Compound & Space group & System & Theory & Remark & Result & experiment \\
\hline
YHf$_{2}$N$_{3}$ & No. 164 & -1% uniaxial strain along [0001] & GGA-PBEsol & without LO-TO splitting & highest zone-center phonon 539 cm-1 & - \\
TaPd2Al & P4/mmm & +2% biaxial strain in the (001) plane & r²SCAN & - & lowest optical phonon at the zone centre (negative if imaginary) 116.0 cm⁻¹ & - \\
PbAs$_{2}$Te$_{4}$ & No. 166 & - & r²SCAN+rVV10 & - & volume 29.7 Å³/atom & - \\
Sr2AuN & R3m & - & PET-MAD-S 1.6 (machine-learned potential) & without LO-TO splitting & highest zone-center phonon 339 cm-1 & - \\
YPdAu$_{4}$ & No. 160 & - & r²SCAN & - & lowest optical phonon at the zone centre (negative if imaginary) 13.98 cm⁻¹ & - \\
wurtzite gallium(III) phosphide & No. 186 & +1.5% biaxial strain in the (11-20) plane & GGA-PBEsol & - & energy relative to the unstrained cell 4.859 meV/atom; mean in-plane stress, positive in tension 2.703 GPa & - \\
W$_{2}$IrCo & No. 123 & on the lattice of W2IrRh & GGA-PBEsol & - & resistivity times mean free path, ρλ (in the basal plane) 7.664 10⁻¹⁶ Ω m²; resistivity times mean free path, ρλ (along c) 13.09 10⁻¹⁶ Ω m² & - \\
SnHfSiGeO$_{7}$ & No. 1 & -2.4% uniaxial strain along [001] & sX-LDA & - & theoretical band gap 3.79 eV & - \\
HfGe & No. 63 & - & GGA-PBEsol & - & volume 17.8 Å³/atom & - \\
Heusler NbNi$_{2}$Sn & - & - & HISS & - & theoretical band gap 0.00 eV & band gap 0 eV (Heusler, a metal, no gap) \\
MgZn$_{5}$Se$_{4}$Te$_{2}$ & No. 157 & - & GGA-PBEsol & - & electron effective mass 0.12 m_e & - \\
NOF (nitrosyl fluoride) & No. 19 & at 3 GPa & rVV10 & doubtful: the cells may differ in a second way, such as a distortion that only some of them made, so their differences needn't come from the stated change & lowest optical phonon at the zone centre (negative if imaginary) 59.08 cm⁻¹ & - \\
Nb$_{2}$TiMo & No. 35 & on the lattice of Nb2WMo & PBEsol+DMFT & - & largest lasting moment of a d shell in the paramagnet 0.234 μB; largest instantaneous moment of a d shell 1.757 μB; mass enhancement of the quasiparticles 1.154 & - \\
La$_{2}$LuAlO$_{6}$ & No. 14 & - & GGA-PBEsol & - & transverse speed of sound in a polycrystal 3.263 km/s; elastic Debye temperature 465.9 K & - \\
Ca$_{3}$ZnV$_{2}$O$_{8}$ & No. 166 & - & r²SCAN & doubtful: the cell and its end members may not have kept one structure & energy of mixing from Ca2VO4 and Zn2VO4 in the Fd-3m structure 20.19 meV/atom & - \\
NiCu$_{3}$Mg$_{2}$ & No. 164 & - & r²SCAN & - & density 6.022 g/cm³; mean distance to the nearest neighbour 2.595 Å; lattice constant a 2.739 Å; lattice constant c 12.64 Å; mean distance from the Mg site to its 12 nearest neighbours 2.728 Å & - \\
Fr$_{2}$PdH$_{6}$ & No. 225 & at 3 GPa & r²SCAN & without LO-TO splitting & highest zone-center phonon 1995 cm-1 & - \\
VWP$_{2}$ & No. 26 & - & N12 & - & formation energy -0.83 eV/atom & - \\
Rh$_{4}$AgLi & No. 47 & +1.2% shear strain between [010] and [001] & revTPSS & - & density of states within about 0.2 eV of the Fermi level 1.147 states/eV per atom & - \\
GaAlS$_{2}$Se & No. 8 & +1.2% uniaxial strain along [010] & PET-OMAD-S (machine-learned potential) & - & volume 22.6 Å³/atom & - \\
ZrAsSe & Immm & - & MACE-MPA-0 (machine-learned potential) & without LO-TO splitting & highest zone-center phonon 222 cm-1 & - \\
SnGeSi$_{6}$ & No. 156 & - & r²SCAN & - & volume 22.1 Å³/atom & - \\
TiTe$_{2}$ (titanium ditelluride) & No. 139 & - & rVV10 & - & formation energy -0.13 eV/atom & TiTe2 (P-3m1): formation enthalpy -50.9 kcal/mol, or -0.736 eV/atom \\
VGeAs & No. 107 & - & N12 & without LO-TO splitting & highest zone-center phonon 254 cm-1 & - \\